Computed values

BiCrGeO5 in #19 by r²SCAN+U+rVV10 (remark: the magnetic order is undecided) => magnetic moment per atom 0.4 μB per atom